Relaxed structures from a DFT study of the C vacancy at the C core of the Frank partial of vacancy type in SiC (P63mc)

They can include metastable forms and reference structures, such as a clean host or a free molecule. Learned potentials proposed many of the starting structures, and made any amorphous part.

The defect in the dipole's cell (C359Si360, charge +1, net moment 1 μB), relaxed in r2SCAN:
719
Lattice="15.9459 -19.0004 0.0069 16.0182 19.0004 0.1043 0 0 12.3107" pbc="T T T"
C 15.937 -9.075 0.034
Si 14.18 -8.369 0.029
Si 19.473 -8.431 0.048
Si 10.665 -5.584 0.025
C 7.129 7.671 0.046
C 14.195 -6.489 0.058
C 19.48 -6.544 0.072
Si 15.981 -5.93 0.072
Si 21.235 -5.862 0.073
C 16.025 -4.059 0.109
C 21.25 -3.996 0.093
C 10.716 -3.723 0.074
Si 17.791 -3.437 0.111
Si 12.553 -3.336 0.106
C 17.864 -1.564 0.149
Si 21.352 -0.913 0.148
C 14.294 3.412 0.138
C 19.488 3.42 0.147
Si 10.764 3.798 0.106
Si 21.246 3.986 0.141
Si 16.033 4.058 0.136
C 10.707 5.64 0.086
C 21.275 5.847 0.104
C 16.013 5.931 0.11
Si 12.472 6.396 0.098
Si 17.773 6.571 0.108
C 12.475 8.269 0.083
C 17.77 8.463 0.088
Si 10.666 8.697 0.069
Si 15.996 9.082 0.084
C 12.707 -1.509 0.172
Si 11.01 -0.855 0.239
Si 16.125 -0.936 0.159
C 11.098 0.939 0.209
C 16.11 0.929 0.184
Si 19.529 1.549 0.214
Si 14.375 1.553 0.189
C 21.266 0.916 0.297
Si 9.312 1.193 0.262
Si 6.414 0.297 1.314
C 25.26 0.459 1.346
C 8.008 -3.295 1.448
Si 4.475 -2.304 1.441
C 4.547 -0.351 1.388
Si 0.804 0.325 1.442
C 16.794 -16.753 1.479
C 18.627 -14.201 1.523
C 13.237 -14.04 1.505
Si 15.035 -13.49 1.517
Si 20.414 -13.515 1.544
C 15.045 -11.572 1.545
C 9.732 -11.104 1.523
Si 13.288 -10.827 1.541
C 7.945 -8.394 1.508
Si 11.516 -8.155 1.546
C 6.168 -5.675 1.489
Si 7.97 -5.223 1.484
C 2.643 -2.897 1.459
Si 24.224 -1.101 1.538
C 30.905 -0.305 1.547
Si 27.188 0.53 1.482
C 6.375 2.314 1.475
Si 2.675 2.879 1.48
C 20.407 -11.587 1.569
Si 18.611 -10.996 1.561
C 18.6 -9.096 1.581
C 13.267 -8.934 1.56
C 23.926 -8.738 1.593
Si 16.831 -8.458 1.579
Si 22.119 -8.3 1.592
C 16.843 -6.568 1.607
C 22.117 -6.433 1.608
C 11.519 -6.271 1.569
Si 18.609 -5.936 1.614
Si 13.338 -5.834 1.6
Si 23.866 -5.705 1.597
C 18.642 -4.063 1.643
C 13.389 -3.979 1.649
C 23.843 -3.886 1.596
Si 20.393 -3.403 1.641
Si 9.844 -3.045 1.618
Si 25.497 -2.971 1.591
C 29.115 -2.929 1.568
C 27.368 2.518 1.566
Si 29.191 3.024 1.581
Si 8.069 3.337 1.565
Si 23.877 3.796 1.576
C 8.036 5.252 1.583
C 23.933 5.642 1.589
C 13.378 5.851 1.642
Si 25.755 5.998 1.605
Si 9.788 6.126 1.618
Si 15.131 6.542 1.644
Si 20.415 6.504 1.64
C 9.801 8.002 1.608
Si 7.985 8.386 1.591
C 15.127 8.427 1.625
C 20.418 8.386 1.622
Si 23.995 8.715 1.612
Si 13.336 8.955 1.619
Si 18.657 9.075 1.623
C 13.323 10.851 1.601
C 18.644 10.976 1.608
Si 11.514 11.308 1.594
Si 22.205 11.409 1.609
Si 16.861 11.635 1.603
C 11.499 13.222 1.585
C 16.847 13.559 1.586
Si 13.22 14.093 1.579
Si 18.645 14.174 1.584
Si 14.978 16.757 1.561
Si 15.176 -3.417 1.654
C 15.26 -1.551 1.701
C 20.483 -1.542 1.681
Si 13.532 -0.914 1.724
Si 18.724 -0.937 1.691
C 13.53 0.928 1.744
C 18.683 0.927 1.744
Si 16.945 1.563 1.722
C 11.685 3.337 1.667
C 16.891 3.438 1.681
C 22.091 3.356 1.685
Si 13.417 3.999 1.669
Si 18.639 4.054 1.681
C 18.64 5.929 1.651
C 10.073 -1.258 1.803
Si 11.785 1.518 1.762
Si 22.162 1.512 1.875
Si 9.024 0.244 2.351
Si 24.478 1.272 2.832
C 7.28 -0.438 2.859
C 14.047 -16.693 3.011
Si 15.879 -16.098 3.021
Si 12.384 -13.302 3.048
Si 8.846 -7.865 3.047
C 8.83 -5.965 3.033
Si 5.317 -4.955 3.022
C 5.36 -2.998 2.994
Si 7.196 -2.503 2.968
C 1.74 -0.325 2.975
C 28.065 -0.269 3.044
Si 3.591 0.305 2.952
C 3.607 2.236 3.012
Si 5.422 2.915 3.029
C 15.919 -14.174 3.051
Si 17.718 -13.556 3.064
C 17.721 -11.638 3.093
C 12.386 -11.388 3.075
Si 15.945 -10.971 3.089
Si 21.27 -10.882 3.115
Si 10.639 -10.577 3.066
C 15.938 -9.076 3.111
C 21.255 -8.994 3.125
C 10.601 -8.685 3.078
Si 14.18 -8.37 3.106
Si 19.475 -8.433 3.125
Si 24.801 -8.033 3.134
C 14.195 -6.49 3.134
C 19.481 -6.546 3.149
C 24.801 -6.163 3.135
Si 15.982 -5.931 3.149
Si 10.66 -5.596 3.114
Si 26.523 -5.261 3.131
Si 22.989 -3.313 3.134
C 26.494 -3.332 3.127
Si 28.161 -2.33 3.101
C 23.15 -1.417 3.109
Si 29.966 0.356 3.08
C 9.027 3.045 3.117
C 24.698 3.09 3.093
Si 26.545 3.321 3.114
C 5.397 4.87 3.076
C 26.603 5.243 3.139
Si 7.13 5.751 3.123
Si 23.075 6.323 3.14
C 7.133 7.658 3.129
C 23.077 8.197 3.149
Si 10.666 8.694 3.149
C 10.666 10.573 3.134
C 21.304 10.838 3.146
C 15.976 10.983 3.144
Si 14.178 11.559 3.138
Si 19.54 11.581 3.144
C 14.151 13.499 3.121
C 19.532 13.506 3.128
Si 15.932 14.19 3.12
C 15.91 16.12 3.102
Si 17.735 16.749 3.097
Si 21.236 -5.863 3.151
C 16.025 -4.058 3.185
C 21.251 -3.997 3.17
C 10.7 -3.731 3.175
Si 17.79 -3.437 3.187
Si 12.538 -3.342 3.196
C 17.861 -1.563 3.225
Si 16.121 -0.933 3.236
Si 21.353 -0.913 3.225
C 10.755 0.915 3.239
C 14.288 3.412 3.216
C 19.489 3.42 3.225
Si 10.751 3.799 3.182
Si 21.247 3.986 3.219
Si 16.029 4.058 3.215
C 10.709 5.646 3.162
C 21.275 5.847 3.181
C 16.01 5.931 3.188
Si 12.471 6.397 3.175
Si 17.771 6.569 3.186
C 12.476 8.269 3.16
C 17.769 8.461 3.165
Si 21.321 8.947 3.157
Si 15.994 9.08 3.162
C 12.666 -1.507 3.291
Si 10.96 -0.874 3.349
C 16.098 0.932 3.26
Si 14.357 1.552 3.262
Si 19.531 1.551 3.292
C 21.268 0.916 3.376
Si 6.338 0.26 4.385
C 25.26 0.459 4.423
C 7.977 -3.367 4.522
C 2.629 -2.907 4.536
Si 4.453 -2.323 4.524
C 4.506 -0.364 4.487
Si 0.796 0.323 4.517
C 16.792 -16.754 4.555
C 18.625 -14.202 4.599
C 13.237 -14.041 4.582
Si 15.035 -13.491 4.594
Si 20.412 -13.516 4.62
C 15.045 -11.573 4.623
C 20.406 -11.589 4.645
C 9.732 -11.105 4.601
Si 18.611 -10.996 4.638
Si 13.289 -10.828 4.618
C 13.269 -8.936 4.638
C 7.944 -8.398 4.586
Si 11.517 -8.161 4.625
C 11.522 -6.279 4.648
C 6.154 -5.698 4.567
Si 7.959 -5.267 4.555
C 29.113 -2.93 4.645
Si 24.224 -1.101 4.616
C 30.901 -0.306 4.623
Si 27.188 0.53 4.559
C 6.366 2.267 4.571
C 27.368 2.518 4.643
Si 2.672 2.878 4.555
Si 14.975 16.755 4.638
C 18.601 -9.097 4.658
C 23.927 -8.742 4.67
Si 16.832 -8.458 4.657
Si 22.121 -8.302 4.669
C 16.844 -6.568 4.683
C 22.119 -6.434 4.685
Si 18.61 -5.937 4.691
Si 13.34 -5.84 4.676
Si 23.866 -5.706 4.675
C 18.643 -4.063 4.719
C 13.393 -3.987 4.722
C 23.843 -3.886 4.673
Si 15.177 -3.418 4.729
Si 20.393 -3.403 4.717
Si 9.792 -3.079 4.719
Si 25.497 -2.972 4.668
Si 29.19 3.024 4.658
Si 8.069 3.256 4.661
C 11.658 3.321 4.733
Si 23.877 3.795 4.653
Si 13.4 3.988 4.745
C 8.045 5.203 4.665
C 23.934 5.642 4.667
C 13.369 5.841 4.72
C 18.639 5.929 4.728
Si 25.755 5.997 4.682
Si 9.786 6.108 4.696
Si 15.126 6.537 4.723
Si 20.415 6.503 4.718
C 9.801 7.99 4.689
Si 7.987 8.381 4.668
C 15.125 8.424 4.704
C 20.418 8.385 4.7
Si 23.994 8.712 4.691
Si 13.334 8.951 4.697
Si 18.656 9.071 4.7
C 13.323 10.848 4.679
C 18.641 10.97 4.683
Si 11.514 11.307 4.672
Si 22.197 11.395 4.686
Si 16.859 11.631 4.68
C 11.498 13.221 4.663
C 16.842 13.554 4.663
Si 13.22 14.092 4.657
Si 18.637 14.165 4.662
C 15.261 -1.549 4.773
C 20.483 -1.542 4.758
Si 13.536 -0.911 4.801
Si 18.723 -0.936 4.766
C 13.455 0.93 4.774
C 18.68 0.928 4.819
Si 11.665 1.502 4.774
Si 16.942 1.563 4.792
C 16.89 3.438 4.757
C 22.091 3.357 4.762
Si 18.638 4.054 4.758
C 9.808 -1.231 4.977
Si 22.163 1.512 4.953
C 8.663 -0.383 5.476
C 7.262 -0.694 5.797
Si 24.478 1.272 5.908
Si 7.127 -2.625 6.027
Si 3.556 0.303 6.03
C 14.046 -16.693 6.088
Si 15.877 -16.099 6.099
C 15.919 -14.175 6.129
Si 17.716 -13.556 6.141
Si 12.384 -13.302 6.126
Si 10.639 -10.579 6.144
Si 8.848 -7.869 6.127
C 8.833 -5.97 6.111
Si 5.292 -4.989 6.101
C 5.31 -3.057 6.074
C 1.72 -0.328 6.052
C 28.064 -0.27 6.122
C 3.594 2.234 6.088
Si 5.407 2.914 6.106
C 17.721 -11.638 6.17
C 12.386 -11.389 6.153
Si 15.945 -10.972 6.167
Si 21.269 -10.884 6.19
C 15.938 -9.076 6.189
C 21.256 -8.997 6.203
C 10.602 -8.688 6.157
Si 14.18 -8.371 6.184
Si 19.476 -8.434 6.203
Si 24.801 -8.034 6.21
C 14.196 -6.492 6.211
C 19.482 -6.546 6.226
C 24.802 -6.164 6.212
Si 15.982 -5.932 6.226
Si 21.236 -5.863 6.227
Si 10.663 -5.597 6.188
Si 26.523 -5.262 6.209
C 21.251 -3.997 6.247
C 10.709 -3.728 6.245
Si 22.989 -3.313 6.212
C 26.494 -3.332 6.204
Si 28.16 -2.33 6.179
C 23.151 -1.417 6.186
Si 29.964 0.355 6.158
C 8.983 2.867 6.244
C 24.698 3.09 6.171
Si 26.545 3.321 6.192
C 5.391 4.869 6.151
C 26.604 5.242 6.217
C 10.692 5.611 6.245
Si 7.127 5.741 6.194
Si 23.075 6.322 6.218
C 7.134 7.651 6.2
C 23.077 8.197 6.228
C 12.472 8.259 6.238
C 17.769 8.46 6.243
Si 10.664 8.69 6.226
Si 21.321 8.945 6.237
Si 15.994 9.078 6.239
C 10.666 10.57 6.211
C 21.301 10.834 6.228
C 15.976 10.981 6.222
Si 14.177 11.556 6.215
Si 19.532 11.57 6.223
C 14.149 13.497 6.199
C 19.515 13.485 6.206
Si 15.929 14.186 6.199
C 15.905 16.116 6.181
Si 17.726 16.745 6.176
C 16.026 -4.06 6.26
Si 17.791 -3.437 6.263
Si 12.547 -3.348 6.266
C 17.862 -1.563 6.3
C 12.672 -1.518 6.337
Si 16.122 -0.934 6.307
Si 21.353 -0.913 6.302
C 16.081 0.931 6.317
Si 14.333 1.551 6.312
C 14.281 3.41 6.287
C 19.489 3.42 6.301
Si 10.737 3.759 6.271
Si 21.247 3.986 6.296
Si 16.025 4.055 6.289
C 21.275 5.847 6.259
C 16.008 5.928 6.265
Si 12.463 6.383 6.254
Si 17.77 6.568 6.263
Si 10.976 -0.872 6.434
C 11.002 0.911 6.4
Si 19.531 1.55 6.365
C 21.268 0.916 6.451
Si 9.211 1.052 6.537
Si 6.306 0.22 7.432
C 4.483 -0.372 7.541
C 25.259 0.459 7.502
C 16.788 -16.755 7.634
C 6.163 -5.693 7.644
Si 7.971 -5.257 7.638
C 7.998 -3.353 7.591
C 2.622 -2.91 7.616
Si 4.444 -2.331 7.601
Si 0.789 0.323 7.597
Si 27.187 0.53 7.638
C 6.35 2.275 7.634
Si 2.666 2.879 7.633
C 18.623 -14.201 7.676
C 13.237 -14.041 7.66
Si 15.035 -13.491 7.672
Si 20.409 -13.515 7.696
C 15.045 -11.573 7.701
C 20.405 -11.587 7.721
C 9.732 -11.106 7.679
Si 18.61 -10.996 7.715
Si 13.288 -10.828 7.696
C 18.6 -9.096 7.735
C 13.268 -8.935 7.715
C 23.927 -8.741 7.746
Si 16.831 -8.458 7.734
C 7.946 -8.397 7.666
Si 22.12 -8.301 7.746
Si 11.516 -8.158 7.703
C 11.522 -6.275 7.726
Si 25.496 -2.971 7.746
C 29.112 -2.931 7.724
Si 24.223 -1.101 7.693
C 30.897 -0.307 7.703
C 27.368 2.518 7.721
Si 29.191 3.023 7.736
Si 23.877 3.795 7.731
C 8.033 5.221 7.749
C 23.933 5.641 7.745
Si 7.986 8.382 7.742
Si 11.513 11.306 7.749
C 11.498 13.22 7.741
C 16.839 13.552 7.742
Si 13.219 14.092 7.735
Si 18.633 14.162 7.741
Si 14.973 16.754 7.717
C 16.844 -6.568 7.761
C 22.118 -6.434 7.763
Si 18.61 -5.936 7.768
Si 13.341 -5.839 7.754
Si 23.866 -5.706 7.752
C 18.643 -4.063 7.795
C 13.396 -3.987 7.798
C 23.843 -3.886 7.751
Si 15.181 -3.421 7.805
Si 20.394 -3.403 7.794
Si 9.819 -3.035 7.787
C 15.267 -1.555 7.845
C 20.484 -1.543 7.833
Si 18.725 -0.937 7.841
Si 8.033 3.317 7.762
C 11.674 3.323 7.821
C 16.89 3.438 7.83
C 22.09 3.356 7.84
Si 13.41 3.995 7.824
Si 18.638 4.053 7.833
C 13.373 5.844 7.798
C 18.64 5.928 7.805
Si 25.755 5.996 7.76
Si 9.782 6.107 7.777
Si 15.128 6.539 7.8
Si 20.415 6.502 7.796
C 9.801 7.988 7.765
C 15.125 8.424 7.782
C 20.417 8.384 7.779
Si 23.995 8.712 7.77
Si 13.333 8.948 7.774
Si 18.656 9.071 7.78
C 13.322 10.846 7.757
C 18.64 10.968 7.766
Si 22.201 11.398 7.766
Si 16.858 11.63 7.759
Si 13.543 -0.917 7.875
C 13.545 0.925 7.878
C 18.679 0.927 7.888
Si 11.812 1.511 7.915
Si 16.94 1.562 7.859
C 9.957 -1.199 7.998
Si 22.161 1.512 8.03
C 8.772 -0.126 8.217
C 7.333 -0.591 8.751
Si 24.477 1.272 8.987
C 5.349 -3.012 9.144
Si 7.184 -2.539 9.081
C 1.723 -0.327 9.129
Si 3.561 0.304 9.106
C 14.046 -16.693 9.167
Si 15.877 -16.099 9.178
C 15.918 -14.175 9.207
Si 17.716 -13.556 9.22
Si 12.384 -13.302 9.204
C 17.721 -11.638 9.248
C 12.386 -11.388 9.231
Si 15.945 -10.971 9.245
Si 10.639 -10.578 9.222
C 10.602 -8.686 9.234
Si 8.85 -7.863 9.206
C 8.836 -5.962 9.192
Si 5.313 -4.962 9.176
C 28.064 -0.27 9.2
Si 29.965 0.356 9.238
C 3.592 2.236 9.165
Si 5.403 2.913 9.184
C 24.698 3.09 9.249
C 5.388 4.874 9.225
Si 21.265 -10.876 9.267
C 15.938 -9.076 9.266
C 21.253 -8.991 9.28
Si 14.181 -8.371 9.261
Si 19.473 -8.431 9.28
Si 24.801 -8.033 9.288
C 14.197 -6.492 9.289
C 19.48 -6.544 9.304
C 24.801 -6.163 9.29
Si 15.983 -5.932 9.303
Si 21.235 -5.862 9.305
Si 10.664 -5.584 9.266
Si 26.523 -5.261 9.286
C 16.029 -4.061 9.337
C 21.25 -3.996 9.325
C 10.711 -3.716 9.319
Si 17.793 -3.438 9.341
Si 12.551 -3.342 9.343
Si 22.989 -3.313 9.289
C 26.494 -3.332 9.282
Si 28.16 -2.33 9.258
C 23.149 -1.417 9.264
C 8.991 2.872 9.312
Si 26.545 3.321 9.27
C 26.603 5.243 9.295
C 10.693 5.615 9.323
Si 7.116 5.768 9.27
C 21.275 5.846 9.337
C 16.012 5.931 9.343
Si 23.075 6.323 9.296
Si 12.465 6.385 9.332
Si 17.773 6.57 9.341
C 7.128 7.668 9.275
C 23.077 8.198 9.307
C 12.472 8.261 9.316
C 17.77 8.461 9.322
Si 10.664 8.693 9.302
Si 21.322 8.948 9.315
Si 15.995 9.08 9.318
C 10.666 10.572 9.288
C 21.304 10.839 9.307
C 15.976 10.983 9.301
Si 14.177 11.557 9.293
Si 19.539 11.579 9.3
C 14.149 13.498 9.277
C 19.529 13.501 9.283
Si 15.929 14.188 9.277
C 15.906 16.117 9.26
Si 17.727 16.747 9.256
C 17.869 -1.565 9.375
C 12.695 -1.514 9.419
Si 16.132 -0.936 9.384
Si 21.351 -0.913 9.38
C 16.12 0.928 9.402
Si 19.526 1.549 9.442
Si 14.391 1.553 9.403
C 14.295 3.412 9.365
C 19.487 3.419 9.378
Si 10.741 3.761 9.351
Si 21.246 3.985 9.374
Si 16.034 4.058 9.366
Si 10.993 -0.869 9.493
C 11.04 0.922 9.488
C 21.263 0.915 9.528
Si 9.225 1.037 9.613
Si 6.354 0.256 10.512
C 4.508 -0.355 10.608
C 25.259 0.459 10.58
C 16.791 -16.754 10.713
C 13.237 -14.04 10.738
C 7.947 -8.392 10.744
C 6.169 -5.679 10.721
Si 7.974 -5.233 10.713
C 8.005 -3.32 10.666
C 2.637 -2.901 10.691
Si 4.465 -2.31 10.674
Si 0.798 0.324 10.677
Si 27.188 0.53 10.716
C 6.362 2.301 10.712
Si 2.669 2.879 10.713
C 18.624 -14.201 10.755
Si 15.035 -13.49 10.751
Si 20.409 -13.512 10.774
C 15.046 -11.572 10.779
C 20.405 -11.584 10.799
C 9.732 -11.104 10.757
Si 18.61 -10.994 10.793
Si 13.289 -10.827 10.774
C 18.599 -9.095 10.813
C 13.269 -8.934 10.793
C 23.926 -8.737 10.825
Si 16.831 -8.457 10.812
Si 22.118 -8.299 10.824
Si 11.517 -8.156 10.779
C 16.843 -6.567 10.84
C 22.117 -6.432 10.841
C 11.523 -6.275 10.8
Si 18.609 -5.935 10.847
Si 13.341 -5.837 10.831
Si 23.866 -5.705 10.83
C 23.842 -3.886 10.829
Si 25.496 -2.971 10.824
C 29.114 -2.93 10.802
Si 24.223 -1.101 10.771
C 30.902 -0.306 10.782
C 27.368 2.518 10.799
Si 29.19 3.024 10.814
Si 8.043 3.362 10.81
Si 23.876 3.795 10.809
C 8.026 5.255 10.814
C 23.933 5.642 10.823
Si 25.755 5.998 10.838
C 9.8 7.998 10.841
Si 7.984 8.388 10.82
Si 23.995 8.716 10.847
C 13.322 10.849 10.834
C 18.643 10.974 10.842
Si 11.514 11.308 10.827
Si 22.204 11.408 10.842
Si 16.861 11.634 10.836
C 11.498 13.222 10.819
C 16.845 13.557 10.819
Si 13.22 14.093 10.813
Si 18.642 14.171 10.817
Si 14.976 16.756 10.795
C 18.642 -4.062 10.875
C 13.399 -3.987 10.875
Si 15.184 -3.42 10.882
Si 20.393 -3.403 10.873
Si 9.822 -3.011 10.862
C 15.284 -1.556 10.923
C 20.483 -1.543 10.913
Si 13.566 -0.915 10.946
Si 18.723 -0.938 10.922
Si 16.947 1.561 10.95
C 11.695 3.338 10.894
C 16.891 3.437 10.912
C 22.09 3.356 10.917
Si 13.424 4.002 10.9
Si 18.639 4.053 10.913
C 13.38 5.851 10.875
C 18.641 5.929 10.884
Si 9.784 6.121 10.851
Si 15.133 6.543 10.877
Si 20.415 6.504 10.874
C 15.127 8.428 10.859
C 20.418 8.386 10.857
Si 13.335 8.952 10.852
Si 18.657 9.075 10.857
C 13.586 0.928 10.951
C 18.683 0.926 10.975
Si 11.865 1.526 10.978
C 9.956 -1.17 11.062
Si 22.159 1.511 11.107
C 8.782 -0.057 11.293
C 7.326 -0.54 11.885
Si 24.478 1.272 12.065
C 14.047 -16.693 12.245
C 5.36 -3 12.222
Si 7.195 -2.507 12.163
C 1.741 -0.323 12.209
Si 3.593 0.309 12.185
C 3.603 2.24 12.244
Si 15.879 -16.098 12.256
C 15.92 -14.174 12.285
Si 17.718 -13.556 12.298
Si 12.384 -13.301 12.282
C 17.722 -11.638 12.326
C 12.386 -11.387 12.308
Si 15.945 -10.971 12.323
Si 21.266 -10.877 12.346
Si 10.638 -10.575 12.299
C 10.601 -8.682 12.312
Si 8.848 -7.855 12.284
C 8.833 -5.949 12.27
Si 5.318 -4.95 12.253
Si 28.161 -2.329 12.335
C 23.15 -1.417 12.342
C 28.065 -0.269 12.278
Si 29.967 0.356 12.315
Si 5.413 2.925 12.26
C 9.025 2.977 12.338
C 24.698 3.089 12.327
Si 26.544 3.321 12.347
C 5.391 4.88 12.303
Si 7.119 5.771 12.348
C 15.913 16.121 12.337
Si 17.738 16.751 12.332
C 21.252 -8.991 12.358
Si 24.8 -8.032 12.366
C 24.801 -6.162 12.368
Si 26.523 -5.261 12.364
Si 22.989 -3.313 12.368
C 26.494 -3.331 12.36
C 26.603 5.243 12.372
Si 23.074 6.323 12.373
C 23.077 8.198 12.383
Si 21.322 8.951 12.392
C 10.666 10.575 12.366
C 21.306 10.844 12.383
C 15.977 10.985 12.378
Si 14.178 11.559 12.37
Si 19.541 11.584 12.378
C 14.152 13.5 12.354
C 19.534 13.507 12.36
Si 15.934 14.191 12.354
